DFT results

Within PBEsol, the Re3Co (10-10) surface (P63/mmc, hexagonal) (4.6 Å thick layer) (remark: doubtful: it includes the strain energy of another functional's geometry) is found to have a surface energy γ of 3.9 J/m².
the Si2CGe (11-20) surface (P3m1, trigonal) (5.2 Å thick layer) was studied in PBE, where its surface energy γ equals 0.5 J/m².
Within PET-MAD-S 1.6 (machine-learned potential), the baddeleyite-type TiO2 (100) surface (14.1 Å thick layer) is found to have a surface energy γ of 1.3 J/m². When TiO2 (rutile, P42/mnm) is measured, the mean surface energy is 2.2 J/m² (calorimetry).
the fcc Cu (110) surface (5.0 Å thick layer) was studied in revPBE, where its surface energy γ equals 1.8 J/m². In experiments on Cu (Fm-3m), the mean surface energy is 1.75 J/m² (in ultra high vacuum or helium).
Within MACE-MPA-0+D3(BJ) (machine-learned potential), the ordered In0.8Ga0.2As (11-20) surface (R3m, rhombohedral) (6.4 Å thick layer) is found to have a surface energy γ of 0.7 J/m².
the TaMoN2 (10-10) surface (P-3m1, trigonal) (9.9 Å thick layer) was studied in PBEsol, where its surface energy γ equals 2.3 J/m².
the body-centered cubic W (111) surface (5.5 Å thick layer) was studied in PBE (remark: doubtful: it includes the strain energy of another functional's geometry), where its surface energy γ equals 3.7 J/m². Experimentally, W (Im-3m) has a mean surface energy of 2.9 J/m² (crystal-vapor).
the ordered Sn0.5Ge0.5O2 (100) surface (Pmn21, orthorhombic) (9.3 Å thick layer) was studied in LDA, where its surface energy γ equals 2.0 J/m².
Within MACE-MPA-0 (machine-learned potential), the T′-phase La2CuO4 (100) surface (4.0 Å thick layer) is found to have a surface energy γ of 0.9 J/m².
Within r2SCAN, the WIrO4 (100) surface (Cmmm, orthorhombic) (9.8 Å thick layer) (remark: doubtful: it includes the strain energy of another functional's geometry) is found to have a surface energy γ of 2.0 J/m².
the double hexagonal close-packed La (0001) surface (15.2 Å thick layer) was studied in CHGNet 0.3.0 (machine-learned potential), where its surface energy γ equals 0.4 J/m².
the Ti3Nb2N5 (001) surface (Immm, orthorhombic) (15.2 Å thick layer) was studied in PET-OMat-S (machine-learned potential), where its surface energy γ equals 2.2 J/m².
Within PET-MAD-S 1.6 (machine-learned potential), the (001) surface of Ag (Fm-3m) (6.1 Å film) is found to have a surface energy γ of 1.0 J/m². As measured, Ag (Fm-3m) has a mean surface energy of 1.12 J/m² (solid at melting point).
the TiNbCN (110) surface (P4/mmm, tetragonal) (6.5 Å thick layer) was studied in PBEsol, where its surface energy γ equals 1.6 J/m².
the Nb2WCN2 (11-20) surface (P3m1, trigonal) (8.8 Å thick layer) was studied in PET-OMAD-S (machine-learned potential), where its surface energy γ equals 3.1 J/m².
Within PET-OMAD-S (machine-learned potential), the Pd2Ga (001) surface (Pnma, orthorhombic) (11.7 Å thick layer) is found to have a surface energy γ of 1.6 J/m².